* Li2BaTe2 [No. 164]: HSE06 calculated energy band gap 2.87 eV